PET-MAD-S 1.6+D3(BJ) (machine-learned potential) run on trigonal In₄Te₂SeS (P3m1), +2.25% shear deformation between [0001] and [11̄00] finished: E_strained − E_unstrained = 0.413 meV atom⁻¹, τ_shear = 0.195 GPa
PET-MAD-S 1.6 (machine-learned potential) run on trigonal Cs₃BiSbBr₉ (P3m1), +1.12% shear deformation between [112̄0] and [11̄00] finished: E_strained − E_unstrained = 0.073 meV atom⁻¹, τ_shear = 0.064 GPa
SevenNet-0 (machine-learned potential) run on monoclinic Pb₃SSe₂ (C2/m), +2.4% equibiaxial strain in (001) finished: E_strained − E_unstrained = 5.169 meV atom⁻¹, ⟨σ_∥⟩ (tension positive) = 1.188 GPa
CHGNet 0.3.0 (machine-learned potential) run on orthorhombic Mg₂Cd₄ZnHgTe₈ (Imm2), +2% equibiaxial strain in (001) finished: E_strained − E_unstrained = 0.955 meV atom⁻¹, ⟨σ_∥⟩ (tension positive) = 0.224 GPa
WC run on HfZrO4 (P-4m2), +3% biaxial strain in the (100) plane finished: E_strained − E_unstrained = 16.97 meV atom⁻¹, ⟨σ_∥⟩ (tension positive) = 7.459 GPa
rev-vdW-DF2 run on hexagonal boron nitride, uniaxially strained by +0.8% along [112̄0] finished: E_strained − E_unstrained = 1.427 meV atom⁻¹, uniaxial stress σ (positive in tension) = 6.590 GPa
PET-OMAD-S (machine-learned potential) run on trigonal SiGe (P3m1), -0.8% equibiaxial strain in (0001) finished: E_strained − E_unstrained = 1.499 meV atom⁻¹, ⟨σ_∥⟩ (tension positive) = -1.431 GPa
SevenNet-0 (machine-learned potential) run on hexagonal chromium disilicide, -2.25% equibiaxial strain in (0001) finished: E_strained − E_unstrained = 11.66 meV atom⁻¹, ⟨σ_∥⟩ (tension positive) = -7.523 GPa
GFN1-xTB (tight binding) run on monoclinic InGa₅P₆ (Cm), biaxially strained by +3% in the (001) plane, cell otherwise fixed finished: E_strained − E_unstrained = 19.27 meV atom⁻¹, ⟨σ_∥⟩ (tension positive) = 4.195 GPa
PBEsol run on NiZnInBi (P3m1), +1.5% biaxial strain in the (0001) plane (remark: doubtful) finished: E_strained − E_unstrained = 3.835 meV atom⁻¹
rev-vdW-DF2 run on hexagonal TiMoS₄ (P6̄m2), uniaxially strained by -0.5% along [11̄00] finished: E_strained − E_unstrained = 0.269 meV atom⁻¹, uniaxial stress σ (positive in tension) = -0.806 GPa
SevenNet-0 (machine-learned potential) run on monoclinic NiAgCu₂ (P2), +3% equibiaxial strain in (001) finished: E_strained − E_unstrained = 13.61 meV atom⁻¹, ⟨σ_∥⟩ (tension positive) = 5.099 GPa